{"compound": "KYMgS3", "space_group": "P2_1/m, monoclinic", "method": "r2SCAN+rVV10", "first-neighbor distance r(Mg–S) [angstrom]": 2.37, "first-neighbor distance r(Y–S) [angstrom]": 2.68, "first-neighbor distance r(K–S) [angstrom]": 3.19}
{"compound": "Y7Co3", "space_group": "P2_1, monoclinic", "method": "r²SCAN", "first-neighbor distance r(Y–Co) [angstrom]": 2.68}
{"compound": "La2SbTe", "space_group": "P4/mmm, tetragonal", "method": "r2SCAN+rVV10", "first-neighbor distance r(La–Sb) [angstrom]": 3.24, "first-neighbor distance r(La–Te) [angstrom]": 3.24}
{"compound": "Rb4AsH", "space_group": "C2/c, monoclinic", "method": "r2SCAN+rVV10", "first-neighbor distance r(Rb–H) [angstrom]": 3.04, "first-neighbor distance r(Rb–As) [angstrom]": 3.41}
{"compound": "CuNiSe2", "space_group": "P-1", "method": "r²SCAN", "first-neighbor distance r(Ni–Se) [angstrom]": 2.37, "first-neighbor distance r(Cu–Se) [angstrom]": 2.46}
{"compound": "Cs3K3MnCl8", "space_group": "R-3m, rhombohedral", "method": "r2SCAN+U+rVV10", "first-neighbor distance r(Mn–Cl) [angstrom]": 2.60, "first-neighbor distance r(K–Cl) [angstrom]": 3.08, "first-neighbor distance r(Cs–Cl) [angstrom]": 3.38}
{"compound": "TlMnSn2Cl8", "space_group": "P-1", "method": "r2SCAN+U+rVV10", "first-neighbor distance r(Mn–Cl) [angstrom]": 2.29, "first-neighbor distance r(Sn–Cl) [angstrom]": 2.57, "first-neighbor distance r(Tl–Cl) [angstrom]": 3.26}
{"compound": "SrMgCu", "space_group": "C2/m, monoclinic", "method": "r²SCAN", "Cu–Cu nearest-neighbor distance [angstrom]": 2.50, "first-neighbor distance r(Mg–Cu) [angstrom]": 2.68, "first-neighbor distance r(Sr–Cu) [angstrom]": 3.05}
{"compound": "Fe2HBr8", "space_group": "C2/m", "method": "r2SCAN+U+rVV10", "first-neighbor distance r(H–Br) [angstrom]": 1.71, "first-neighbor distance r(Fe–Br) [angstrom]": 2.29}
{"compound": "CaAl2O(BO3)2", "space_group": "R32", "method": "r²SCAN", "first-neighbor distance r(B–O) [angstrom]": 1.37, "first-neighbor distance r(Al–O) [angstrom]": 1.68, "first-neighbor distance r(Ca–O) [angstrom]": 2.39}
{"compound": "HfMoGa", "space_group": "Imma", "method": "r²SCAN", "Mo–Mo nearest-neighbor distance [angstrom]": 2.62, "Ga–Ga nearest-neighbor distance [angstrom]": 2.63, "first-neighbor distance r(Hf–Mo) [angstrom]": 3.06}
{"compound": "Ac6MnGe2S14", "space_group": "P3, trigonal", "method": "r2SCAN+rVV10", "first-neighbor distance r(Ge–S) [angstrom]": 2.18, "first-neighbor distance r(Mn–S) [angstrom]": 2.65, "first-neighbor distance r(Ac–S) [angstrom]": 2.95}
{"compound": "WGeAs", "space_group": "C2/m, monoclinic", "method": "r²SCAN", "As–As nearest-neighbor distance [angstrom]": 2.43, "first-neighbor distance r(W–As) [angstrom]": 2.55, "first-neighbor distance r(W–Ge) [angstrom]": 2.69}
{"compound": "HfFe4P12", "space_group": "Im-3, cubic", "method": "r²SCAN", "first-neighbor distance r(Fe–P) [angstrom]": 2.21, "first-neighbor distance r(Hf–P) [angstrom]": 2.91}
{"compound": "La2Pt4CuSn3", "space_group": "P-4m2, tetragonal", "method": "r²SCAN", "first-neighbor distance r(Pt–Sn) [angstrom]": 2.59, "first-neighbor distance r(Pt–Cu) [angstrom]": 2.62, "first-neighbor distance r(La–Cu) [angstrom]": 3.41}
{"compound": "ScSnF5", "space_group": "C2/c", "method": "r²SCAN", "first-neighbor distance r(Sc–F) [angstrom]": 1.99, "first-neighbor distance r(Sn–F) [angstrom]": 2.13}
{"compound": "C11H12N2O2", "space_group": "P2_1, monoclinic", "method": "r2SCAN+rVV10", "first-neighbor distance r(H–N) [angstrom]": 1.02, "first-neighbor distance r(C–H) [angstrom]": 1.08, "first-neighbor distance r(C–O) [angstrom]": 1.23, "C–C nearest-neighbor distance [angstrom]": 1.39}
{"compound": "BaB4Se7", "space_group": "Pmn21", "method": "r²SCAN", "first-neighbor distance r(B–Se) [angstrom]": 2.03, "first-neighbor distance r(Ba–Se) [angstrom]": 3.37}
{"compound": "Ba2OSe", "space_group": "I-42d, tetragonal", "method": "r2SCAN+rVV10", "first-neighbor distance r(Ba–O) [angstrom]": 2.53, "first-neighbor distance r(Ba–Se) [angstrom]": 3.24}
{"compound": "Cu3Zn2Ga8", "space_group": "P2/m, monoclinic", "method": "r²SCAN", "first-neighbor distance r(Cu–Ga) [angstrom]": 2.50, "first-neighbor distance r(Zn–Ga) [angstrom]": 2.52}
{"compound": "CrPd2Pt", "space_group": "I-4m2, tetragonal", "method": "r²SCAN", "first-neighbor distance r(Cr–Pd) [angstrom]": 2.75, "first-neighbor distance r(Pd–Pt) [angstrom]": 2.75}
{"compound": "MgAu4Zn2", "space_group": "I4/mmm, tetragonal", "method": "r²SCAN", "first-neighbor distance r(Au–Zn) [angstrom]": 2.73, "first-neighbor distance r(Mg–Au) [angstrom]": 2.73}
{"compound": "HgNF", "space_group": "P21/c", "method": "r2SCAN+rVV10", "N–N nearest-neighbor distance [angstrom]": 1.09, "first-neighbor distance r(Hg–F) [angstrom]": 2.14}
{"compound": "SrPtAuIn", "space_group": "R3m, rhombohedral", "method": "r²SCAN", "first-neighbor distance r(Pt–In) [angstrom]": 2.71, "first-neighbor distance r(Au–In) [angstrom]": 2.83, "first-neighbor distance r(Sr–Pt) [angstrom]": 3.12}
{"compound": "Sc3Fe2Ge4", "space_group": "P-1", "method": "r²SCAN", "first-neighbor distance r(Fe–Ge) [angstrom]": 2.35, "first-neighbor distance r(Sc–Ge) [angstrom]": 2.79}
{"compound": "Zn3(BO3)(PO4)", "space_group": "P-6", "method": "r²SCAN", "first-neighbor distance r(B–O) [angstrom]": 1.37, "first-neighbor distance r(P–O) [angstrom]": 1.53, "first-neighbor distance r(Zn–O) [angstrom]": 1.91}
{"compound": "K2TlCrBr6", "space_group": "P2_1/c, monoclinic", "method": "r2SCAN+U+rVV10", "first-neighbor distance r(Cr–Br) [angstrom]": 2.52, "first-neighbor distance r(Tl–Br) [angstrom]": 3.17, "first-neighbor distance r(K–Br) [angstrom]": 3.23}
{"compound": "TaPdPtCu", "space_group": "I-4m2, tetragonal", "method": "r²SCAN", "first-neighbor distance r(Pd–Cu) [angstrom]": 2.74, "first-neighbor distance r(Ta–Pd) [angstrom]": 2.74, "first-neighbor distance r(Ta–Pt) [angstrom]": 2.74}
{"compound": "Zr2Pd2GaBi", "space_group": "I-42d, tetragonal", "method": "r²SCAN", "first-neighbor distance r(Zr–Pd) [angstrom]": 2.64, "first-neighbor distance r(Pd–Ga) [angstrom]": 2.69, "first-neighbor distance r(Pd–Bi) [angstrom]": 2.79}
{"compound": "LiAcPt2In", "space_group": "I-4m2, tetragonal", "method": "r²SCAN", "first-neighbor distance r(Li–Pt) [angstrom]": 2.74, "first-neighbor distance r(Pt–In) [angstrom]": 2.74, "first-neighbor distance r(Ac–Pt) [angstrom]": 3.23}
{"compound": "C14H24Cl12MnN8Nb6", "space_group": "Fm-3m, cubic", "method": "r2SCAN+rVV10", "first-neighbor distance r(C–H) [angstrom]": 1.09, "first-neighbor distance r(C–N) [angstrom]": 1.16, "first-neighbor distance r(Mn–N) [angstrom]": 2.21, "first-neighbor distance r(Nb–C) [angstrom]": 2.25, "first-neighbor distance r(Nb–Cl) [angstrom]": 2.48}
{"compound": "Zr2CoAl8", "space_group": "P4/mmm, tetragonal", "method": "r²SCAN", "first-neighbor distance r(Co–Al) [angstrom]": 2.41, "Al–Al nearest-neighbor distance [angstrom]": 2.57, "first-neighbor distance r(Zr–Al) [angstrom]": 2.88}